Simulation summary

With optB88-vdW//rev-vdW-DF2, we obtain for the reaction PH* → H* + P* on Rh(111) (remark: the same calculation in rev-vdW-DF2 missed its lab check; the saddle is mainly another motion than the bond's breaking) a forward activation barrier from the adsorbed reactant of 0.32 eV.
With r2SCAN+rVV10//rev-vdW-DF2, we obtain for surface-bound Cl atom on Si-terminated NbSi2(10-12) (remark: the same calculation in rev-vdW-DF2 missed its lab check on binding energies) an adsorption Gibbs free energy ΔG_ads(T, p) at T = 200 °C and p = 10 Pa, harmonic approximation of -2.80 eV, an adsorption Gibbs free energy ΔG_ads(T, p) at T = 300 °C and p = 10 Pa, harmonic approximation of -2.59 eV and an adsorption Gibbs free energy ΔG_ads(T, p) at T = 400 °C and p = 10 Pa, harmonic approximation of -2.38 eV.
With r2SCAN+rVV10, we obtain for a parallel bilayer of WSe2 sliding from AbA BcB to AbA CaC stacking (under a vertical pressure of 8 GPa, sites lettered from the bottom, anions in capitals) (remark: not checked against measurements) a shear DW energy (FK model) of 1.829 eV/nm, a FK-model line energy of a tensile stacking boundary of 2.885 eV/nm and a width of a tensile stacking boundary according to the Frenkel-Kontorova model of 3.44 nm.
With r2SCAN+rVV10//rev-vdW-DF2, we obtain for CO adsorbed on Ni-terminated δ-Ni2Si(100) (axes b < a < c) (remark: the same calculation in rev-vdW-DF2 missed its lab check) an adsorbate binding energy (negative = attractive) of -2.01 eV and a formation energy taking CH4(g), H2O(g) and H2(g) as reference states of 1.06 eV.
With scalar-relativistic PBE0, we obtain for a free pair of neutral hydrogen and cesium atoms (lowest electronic state found, classical scattering by the repulsive part of the potential, by centre-of-mass energy) (remark: not checked against measurements) a momentum transfer cross-section σmt at a collision energy of 100 eV of 1.40 Å², a momentum transfer cross-section σmt at a collision energy of 300 eV of 0.620 Å², a momentum transfer cross-section σmt at a collision energy of 1000 eV of 0.221 Å² and a momentum transfer cross-section σmt at a collision energy of 3000 eV of 0.0715 Å².
With HSE06, we obtain for substitutional Ni on the Ga site in monoclinic Ga2O3 (octahedral Ga site, charge -1, 2 unpaired electrons) a Ni self-force constant along the softest principal axis of 11.0 eV/Å², a Ni self-force constant in the principal direction of intermediate stiffness of 15.2 eV/Å² and an on-site spring constant k_max of nickel in the direction of greatest stiffness of 15.5 eV/Å².
Calculations on an In atom (in ClIn; bonded to Cl, and to 3 Ru of the surface) of reacted InCl3 (split into ClIn (on Ru) and 2 × Cl (on Ru)) on adsorbate-free Ru(0001) (coverage 0.99 per nm²) with r2SCAN+rVV10 (remark: other products may be lower) yield a d_In-Cl of 2.32 Å, a length of the shortest bond from indium to surface ruthenium of 2.71 Å, a longest In–Ru bond length to the surface of 2.79 Å and a perpendicular height above the outermost heavy atom of the adsorbate-free substrate of 2.2 Å.
Calculations on single Zr atom on freestanding 1H-phase NbS2 monolayer with two S vacancies on opposite faces at nearest sites (where it lands) with rev-vdW-DF2 (remark: the same calculation in r2SCAN+rVV10 missed its lab check) yield a distance from the sheet's mid-plane of 2.20 Å.
With r²SCAN, we obtain for interstitial H in beta-Si3N4 in P63/m (charge -1, atom: Si with 1 H at 1.59 Å and 4 N at 1.74 to 1.85 Å, 1.6 Å from the defect) a net Bader charge on Si in the ground state of 3.08 e and a Si Bader charge variation ΔQ with respect to the perfect lattice of 0.00 e.
Calculations on hexagonal GaN (P63mc) in which Se substitutes for 2.08% of the N (dopant concentration 9.2×10²⁰ cm⁻³) (periodic array of neutral dopants, at the undoped r2SCAN lattice, no spin-orbit coupling) with r²SCAN (remark: not checked against measurements) yield a Fermi energy above the conduction band edge for jellium doping of the pure host to the same electron density of 1.177 eV.
Calculations on the dissociation of an isolated BOF2 molecule into BF2 and O⁻ upon capture of a free electron with B2GP-PLYP-D3(BJ)//ωB97X-D3(BJ) (remark: not checked against measurements) yield a thermodynamic threshold energy at 0 K of 4.23 eV.
Calculations on interstitial W in ZrSiO4 in I41/amd with DD-RSH-CAM (remark: a lower state may be missing; this method missed its lab check on levels) yield a zero-phonon line (ZPL) for hole capture at q = +2 of 4.28 eV, a Franck–Condon relaxation energy on hole trapping by the +2 charge state of 1.00 eV, a mean phonon energy Eph for capture of a hole by the +2 charge state of 79 meV, a lower bound on the electron–phonon coupling strength (Huang–Rhys S) for hole capture at defect charge +2 of 12.7, a ΔEb (classical, nonradiative hole capture, q = +2) of 2.68 eV and an emission maximum assuming radiative hole capture by a center of charge +2 of 3.28 eV.
Calculations on substitutional C on the As site in monoclinic As2Te3 (on the 4i site with 3 Te neighbours at a mean 2.67 Å, with the pure elements as reservoirs) with r2SCAN+rVV10 with HSE06 band edges (remark: a lower state may be missing; not checked against measurements) yield an energy of defect formation with the Fermi level at the gap centre of 3.55 eV and a stable charge state q at midgap EF of 1 e.
With r2SCAN ΔSCF, we obtain for a W atom (bonded to 1 O at 2.41 Å, 8 W at 2.57 to 3.22 Å and 1 Al at 2.69 Å; bonded to the added Al; in the electrode's outer plane) at Al on W's site (in the electrode's outer plane) in a stack of monoclinic HfO2(010) between W(110) electrodes with 5.6 more O per nm² (remark: atoms' shifts narrowly missed their lab check; one small model of the interface) a XPS binding-energy shift of W 4f from the same atom's defect-free value of -0.27 eV.
With CCSD(T)//ωB97X-D3(BJ), we obtain for the gas-phase dissociation InCl(PH3) → InCl + PH3 (remark: not checked against measurements) a bond dissociation energy at 0 K of 0.16 eV.
Calculations on gaseous Zn(acac)2(NMe3) (acac: acetylacetonato) with PBE0-D3(BJ) yield a d_min(Zn-O), central atom to ligand of 2.011 Å, a maximum Zn-O distance between the central atom and its ligands of 2.026 Å, a Zn-L bond length (L bound through N) of 2.146 Å, an IAO atomic charge at the Zn center of 1.52 e and a net Bader charge on the Zn center of 1.38 e.